Simulation summary

crystal & symmetry & case & functional & remark & energy of formation [eV] \\
\hline
Ca4Ag3Bi8 & P-4m2 & neutral Bi vacancy (site 2 of 4), 30-atom cell, from the pure elements & PET-OMAD-S (machine-learned potential) & - & 0.79 \\
ordered CaZnSi$_{0.5}$Ge$_{0.5}$ & P-6m2, No. 187 & neutral vacant Ge site (VGe), 24-atom cell, from the pure elements & DFT (LDA) & doubtful: it includes the strain energy of another functional's geometry & 2.43 \\